First-principles data

At the ωB97M-V/C-PCM//B3LYP-D4 level, the oxidative attack of peracetic acid on the Si–Ge bond of SiH2(OH)–Ge(SiH3)3 (a cluster mimicking SiGe) in aqueous medium (3 additional H2O treated explicitly, etchant at 1 mol dm⁻³, oxidation in one elementary step as an alternative to the lowest route found) (remark: this method missed its lab check; ωB97M-V's barriers for Ge and SiGe are far above those from measured etch rates) shows a Gibbs free energy barrier at 25 °C (largest rise from the reactants or any preceding minimum) of 115.5 kJ/mol.
According to ωB97M-V/C-PCM//B3LYP-D4, P–O bond cleavage in PO(OH)2-OPO(OH)2 (a cluster model of phosphosilicate glass) by HF in aqueous solution (microsolvated by 3 extra waters, 1 mol/L etchant, associative route) (remark: this method missed its lab check) has a Gibbs free energy barrier at 25 °C (largest rise from the reactants or any preceding minimum) of 78.4 kJ/mol and a common logarithm of the transition-state theory (TST) rate per bond per second in 1 molar etchant at 25 °C of -0.9.
At the r2SCAN-D4/SMD//B3LYP-D4 level, the aqueous cleavage of the Ge-H bond of GeH(GeH3)2-H (a cluster model of germanium) by water (helped by H3PO4) (3 extra explicit H2O, [etchant] = 1 M, direct route, no adduct) (remark: this method missed its lab check; ωB97M-V's barriers for Ge and SiGe are far above those from measured etch rates) shows a Gibbs free energy barrier at 25 °C (largest rise from the reactants or any preceding minimum) of 143.2 kJ/mol and a common logarithm of the transition-state theory (TST) rate per bond per second in 1 molar etchant at 25 °C of -12.3.
At the r2SCAN-D4/SMD//B3LYP-D4 level, the aqueous oxidation of the Ge-Ge bond of GeH2(GeH3)-GeH3 (a cluster model of germanium) by peracetic acid with HF (3 additional explicit water molecules, 1 M preassociated etchant, single-step oxidation) (remark: this method missed its lab check; B3LYP-D4 and ωB97M-V disagree, so the saddle may be misplaced; ωB97M-V's barriers for Ge and SiGe are far above those from measured etch rates) shows a Gibbs free energy barrier at 25 °C (largest rise from the reactants or any preceding minimum) of 88.7 kJ/mol and a log10(k_Eyring/s⁻¹) per bond at 25 °C with 1 mol/L pre-associated etchant of -2.8.
At the r2SCAN-D4/SMD//B3LYP-D4 level, the aqueous cleavage of the Si-N bond of Si(NHSiH3)2(NH2)-NH2 (a cluster model of silicon nitride) by HF (3 further explicit waters, etchant at 1 mol/L, an alternative to the lowest path found, associative path) (remark: this method missed its lab check; ωB97M-V's Si-N barriers are far below those from measured etch rates) shows a Gibbs free energy barrier at 25 °C (largest rise from the reactants or any preceding minimum) of 24.4 kJ/mol.
According to LC-ωPBE-D3(BJ)/SMD//B3LYP-D4, HF-induced splitting of ScF2(H2O)-OSc(OH)2(H2O) (Sc2O3 model cluster) at its Sc–O bond under aqueous conditions (3 additional explicit H₂O, etchant at 1 mol L⁻¹, path starting with binding of the new group at the metal center) (remark: this method missed its lab check; rough, as its top isn't a saddle; the metal has fewer neighbors than in many solids, so may react far more easily than its film; the metal may hold too few waters; ωB97M-V's barriers on metals are below measured ones; forms with a further bridge, which can be much lower, were left out) has a Gibbs free energy barrier at 25 °C (largest rise from the reactants or any preceding minimum) of 46.7 kJ/mol and a common logarithm of the transition-state theory (TST) rate per bond per second in 1 molar etchant at 25 °C of 4.6.
At the PBE0-D3(BJ)/SMD//B3LYP-D4 level, the aqueous cleavage of the Ta-O bond of TaO(OH)2-OTaO(OH)2 (a cluster model of Ta2O5) by acid hydrolysis with H3O⁺ (2 further explicit waters, etchant at 1 mol/L, hydrolysis) (remark: this method missed its lab check; the metal has fewer neighbors than in many solids, so may react far more easily than its film; the metal may hold too few waters; ωB97M-V's barriers on metals are below measured ones; forms with a further bridge, which can be much lower, were left out) shows a Gibbs free energy barrier at 25 °C (largest rise from the reactants or any preceding minimum) of 61.5 kJ/mol and a common logarithm of the transition-state theory (TST) rate per bond per second in 1 molar etchant at 25 °C of 2.0.
According to LC-ωPBE-D3(BJ)/SMD//B3LYP-D4, the cleavage of the Si–H bond in the SiGe cluster model Si(GeH3)(SiH3)2-H by aqueous F⁻ (microsolvated by 3 extra waters, 1 mol/L etchant, associative route) (remark: this method missed its lab check) has a Gibbs free energy barrier at 25 °C (largest rise from the reactants or any preceding minimum) of 136.2 kJ/mol and a common logarithm of the transition-state theory (TST) rate per bond per second in 1 molar etchant at 25 °C of -11.1.